DFT results

With PBEsol, we obtain for hexagonal MnCrP2 (P6_3/mmc, #194) a net magnetization of 0.3 μ_B/atom.
With PBEsol, we obtain for Sr3TiSiO7 (I4mm) a static ε_r of 145.
Calculations on monoclinic C2H6Hg (P2_1/c, #14) with r²SCAN+D3(BJ) yield a volume per atom of 10 Å3/atom.
With PBEsol, we obtain for orthorhombic SrScF5 (Immm, #71) (remark: doubtful) a directionally averaged hole effective mass (harmonic mean) of 6.694 mₑ.
Calculations on monoclinic ordered In1.75Ga0.25AsBi (Pm, #6) (-1% [010] uniaxial strain) with PET-OMAD-S (machine-learned potential) yield a volume per atom of 32 Å3/atom.
In the lab, In0.5Ga0.5P (phase not stated) shows a band gap of 1.83 eV (p-type layer in tandem cell). With HSE06, we obtain for trigonal ordered In0.5Ga0.5P (P3m1, #156) ((0001) in-plane biaxial strain of +1.5%, no out-of-plane cell relaxation) a calculated bandgap energy of 1.3 eV.
With MS-B86bl, we obtain for hexagonal CaMnPH (P6_3mc, #186) (remark: not the ground state; doubtful: it relaxed to a cell whose proportions differ from the given one's by over 8%) a formation energy per atom of -0.6 eV per atom.
Calculations on Cr3Rh13 (Amm2) (at 16 GPa) with SevenNet-l3i5 (machine-learned potential) yield a volume per atom of 13 Å3/atom.